DFT results

| Compound | Space group | Case | Functional | Remark | Result |
|---|---|---|---|---|---|
| rocksalt magnesium monoxide | - | nitrogen–gallium defect pair (N_O–Ga_Mg), charge -1, spin 1/2, about C4v symmetry, nucleus: Mg with 6 O at 1.97 to 2.12 Å, 4.46 Å from the atom with the most spin | PBEsol on HSE06 geometries | this charge is never the stable one | quadrupole coupling eQVzz/h of ²⁵Mg -7.27 MHz; net spin on the atom (in its Voronoi cell) 0.012 electrons |
| HfO2 | Pca21 | Mg on Hf's site next to Ti on Hf's site, charge -1, spin 1/2, about C1 symmetry, nucleus: Mg with 7 O at 2.08 to 2.46 Å, part of the defect, 2.08 Å from the atom with the most spin | hybrid DFT (HSE06) | this charge is never the stable one; the electron may be partly the host's own | quadrupole coupling eQVzz/h of ²⁵Mg 9.35 MHz; field-gradient asymmetry η 0.38; net spin on the atom (in its Voronoi cell) -0.005 electrons; net s spin on the atom (in its PAW sphere) -0.001 electrons; net p spin on the atom (in its PAW sphere) -0.001 electrons |
| BN | F-43m | Mg on B's site next to Si on B's site, charge +1, spin 1/2, about Cs symmetry, nucleus: Mg with 4 N at 1.82 to 1.85 Å, part of the defect, 1.84 Å from the atom with the most spin | hybrid DFT (HSE06) | - | quadrupole coupling eQVzz/h of ²⁵Mg 13.1 MHz; field-gradient asymmetry η 0.59; net spin on the atom (in its Voronoi cell) 0.031 electrons; net s spin on the atom (in its PAW sphere) -0.001 electrons; net p spin on the atom (in its PAW sphere) 0.019 electrons; net d spin on the atom (in its PAW sphere) 0.010 electrons |
| wurtzite gallium mononitride | - | magnesium–calcium defect pair (Mg_Ga–Ca_Ga), charge -1, spin 1/2, about Cs symmetry, nucleus: Mg with 4 N at 2.01 to 2.09 Å, part of the defect, 2.09 Å from the atom with the most spin | PBEsol on HSE06 geometries | - | quadrupole coupling eQVzz/h of ²⁵Mg 8.88 MHz; net spin on the atom (in its Voronoi cell) 0.001 electrons |